Calculated properties

1. K2ZrTaO6 (potassium zirconium tantalum oxide) (#225): r2SCAN+SOC density of states within about 0.4 eV of the Fermi level 0.478 states/eV per atom